First-principles data

Si2N2O (space group Cmc21), O_{N}-Al_{Si}, charge -1, spin 1/2, about C1 symmetry, nucleus: O with 2 Si at 1.62 to 1.63 Å, 1.62 Å from the atom with the most spin by HSE (remark: this charge is never the stable one) → ¹⁷O A-tensor eigenvalue of smallest magnitude -24.6 MHz, intermediate-magnitude principal value of the ¹⁷O hyperfine tensor -25.8 MHz, largest-magnitude principal value of the ¹⁷O hyperfine tensor -67.7 MHz, core-polarization contribution to the ¹⁷O isotropic hyperfine coupling constant 10.9 MHz